First-principles data

Q: What does r2SCAN give for the (10-1) surface of K2Gd2Sb2Se9 in C2/m?
A: The adsorption energy of whole H2 in r2SCAN is -0.07 eV.

Q: What does r2SCAN give for a (101̄3) slab of MoNiP₂ in P6₃/mmc?
A: The adsorption energy of whole H2 in r2SCAN is -0.30 eV.

Task: estimate the r2SCAN result for the (010) surface of CuGeAsS in Pmn21.
Answer: adsorption energy of whole H2 in r2SCAN -0.08 eV

Task: estimate the r2SCAN result for a (101̄4) slab of HfZrN₂ in R3̄m.
Answer: adsorption energy of whole H2 in r2SCAN -0.19 eV